Simulation summary

Compound & System & Method & Remark & Result \\
\hline
NH$_2$/H-terminated Si(100)-(2×1) (one of each per dimer, all NH$_2$ on one side of the row) & etch step (*Si)2(*SiH)Si(NH2) + HF(g) → (*Si)2(*SiH)SiF + NH3(g) (HF replacing NH2), simulation cell of 1.18 nm² & rev-vdW-DF2//r2SCAN+rVV10 & r2SCAN+rVV10 missed its lab check on barriers & activation barrier relative to the adsorbed reactants 0.33 eV; E$_{TS}$ (relative to separated reactants) -0.44 eV; reverse barrier from the adsorbed products 0.67 eV \\
a-SiO$_2$ with F at an areal density of 4.1 × 10¹⁴ cm⁻² & etch step (*O)2SiF2 + COF2(g) → (*O)SiF3 + *OCOF (COF2 breaking the Si-O back bond), Si site with initial bond lengths Si-F 1.56, 1.58 Å and Si-O 1.60, 1.61 Å, breaking the 1.61 Å bond, 1.45 nm² cell & HSE06-D3(BJ)//r2SCAN+rVV10 with a CCSD(T) cluster correction & r2SCAN+rVV10 missed its lab check on barriers; one patch of a glass that a learned potential made; one site of one small amorphous model; the surface is metastable, as it has a lower form & activation barrier relative to the adsorbed reactants 2.04 eV; E$_{TS}$ (relative to separated reactants) 1.74 eV; energy barrier for the reverse reaction 1.89 eV; overall E$_a$ (max. rise from any state to a later state) 2.04 eV \\